First-principles data

Within ωB97X-D3(BJ), gaseous Hf(GeH3)(NMe2)3⁺ (doublet, cation of: tris(dimethylamido)(germyl)hafnium) is found to have a distance between Hf and Ge of 2.756 Å, a Hf(center)–N(ligand) distance of 2.008 Å, a smallest germanium–hafnium–nitrogen angle of 80 °, a largest ∠Ge–Hf–N of 81 ° and a N–Hf–N interatomic angle of 117 °.